According to RPBE//rev-vdW-DF2, the step Rh(1,3-CHD)* ⟶ Rh* + 1,3-CHD* on the (100) surface of Rh (chd: 1,3-cyclohexadiene) (remark: the barrier may be far too high, as the path may not begin at the reactant's lowest pose; DFT didn't follow the whole path) has an energy barrier for the surface reaction from the adsorbed initial state of 1.57 eV.
According to rev-vdW-DF2, the reaction Ru(C2H5)Cp(CO)2* → Ru(C2H5)(CO)2* + (Cp)* on Ru(10-15) precovered with 1.8 (Cp) per nm² (1.69 nm² cell) (remark: this method missed its lab check on clean surfaces' barriers; the barrier may be far too high, as the path may not begin at the reactant's lowest pose; DFT didn't follow the whole path) has an energy barrier for the surface reaction from the adsorbed initial state of 1.32 eV and an apparent activation barrier, referenced to the gas-phase reactant of -1.82 eV.
At the optB88-vdW//rev-vdW-DF2 level, the dissociation of adsorbed Ni(CH2CHCH2)2 into adsorbed Ni(CH2CHCH2) and CH2CHCH2 on the Al/Ni-terminated NiAl(110) surface already bearing 2.1 CH2CHCH2 per nm² (lateral cell area: 0.94 nm²) (remark: the same calculation in rev-vdW-DF2 missed its lab check on clean surfaces' barriers) shows an energy barrier for the surface reaction from the adsorbed initial state of 0.31 eV, an apparent activation barrier, referenced to the gas-phase reactant of -0.56 eV and a change in apparent activation energy relative to the clean surface, both measured from the gas phase of 0.40 eV.
At the rev-vdW-DF2 level, CH3C(C)CH(ads) → CH2C(C)CH(ads) + H(ads) on Al/Cu-terminated θ-CuAl2(101) (remark: this method missed its lab check) shows an energy barrier for the surface reaction from the adsorbed initial state of 1.44 eV.